{"formula": "MgIr2Zn6", "case": "(11-20) film, about 7 Å thick ({10-10} on the underlying hexagonal axes), with Cd for the outermost Zn", "xc": "DFT (r2SCAN)", "work function φ [eV]": 4.17}
{"formula": "Ba3Bi4O12", "sg": "Im-3", "xc": "DFT (r2SCAN)", "mean density of states in a window of roughly ±0.4 eV centred on EF [states/eV per atom]": 0.077}
{"formula": "PdNi4Cu3", "sg": "P2/c", "case": "Pt replacing Pd (Pt_Pd), 1 in every 4 substituted", "xc": "DFT-PBEsol", "remark": "doubtful: the average over energy may be far from the value at the Fermi level itself, and can even change the other way", "spin polarisation near the Fermi level [%]": -42.01}
{"formula": "protactinium tetrachloride(001) surface", "sg": "I41/amd", "case": "11.2 Å thin film", "xc": "DFT-PBEsol", "remark": "doubtful", "work function φ [eV]": 4.46}
{"formula": "BaVSnF6", "sg": "P1", "xc": "DFT (r2SCAN)", "highest spin moment of any atom [μB]": 2.633}
{"formula": "MoV4SSe9", "sg": "R3m", "xc": "rMS-RPBEl", "mean density of states in a window of roughly ±0.4 eV centred on EF [states/eV per atom]": 0.221, "spin polarisation near the Fermi level [%]": -11.98, "highest spin moment of any atom [μB]": 1.138}
{"formula": "Cd2Cu3Si", "sg": "P63/mmc", "xc": "DFT (r2SCAN)", "remark": "doubtful", "mean density of states in a window of roughly ±0.4 eV centred on EF [states/eV per atom]": 0.211}
{"formula": "Rb3CoH6", "sg": "Fm-3m", "xc": "hybrid DFT (HSE06)", "cell parameter a [Å]": 8.539, "ρ_calc [g cm⁻³]": 3.429, "mean nearest-neighbour distance [Å]": 1.981, "shortest interatomic contact [Å]": 1.567}
{"formula": "tolovkite (IrSbS)", "case": "(001) facet, 15.1 Å thin film", "xc": "DFT-PBEsol", "EA [eV]": 4.57}
{"formula": "K2Li2RhO4", "sg": "C2/m", "xc": "r2SCAN+D3(BJ)", "highest spin moment of any atom [μB]": 0.564}
{"formula": "FePd3Cu", "sg": "Cmcm", "case": "(010) surface, 8.9 Å film", "xc": "DFT-PBEsol", "surface energy per unit area [J/m2]": 1.72}
{"formula": "TiPd2Au4", "sg": "C2/m", "case": "Mo replacing Ti (Mo_Ti), 1 in every 4 substituted", "xc": "hybrid DFT (HSE06)", "substitution energy [eV]": 2.72}
{"formula": "ZrFeSb(11-20) surface", "sg": "P63mc", "case": "10.8 Å thin film", "xc": "r2SCAN+rVV10", "surface energy per unit area [J/m2]": 1.57}
{"formula": "Pb3SnSe4", "sg": "I4/mmm", "case": "neutral interstitial Li atom (Li_i), 32-atom cell, μi = μi(pure element)", "xc": "DFT-PBEsol", "remark": "doubtful: it includes the strain energy of another functional's geometry", "formation energy E_f [eV]": -0.31}
{"formula": "Nb8Mo", "case": "thin (110)-oriented layer, ca. 14 Å thick, outermost niobium exchanged for tantalum", "xc": "GAM", "work function φ [eV]": 4.67}
{"formula": "Ti2MoBi", "sg": "P4/mmm", "case": "neutral Mo-on-Ti antisite, 32-atom cell, from the pure elements", "xc": "TM", "remark": "doubtful: it includes the strain energy of another functional's geometry", "formation energy E_f [eV]": 1.26}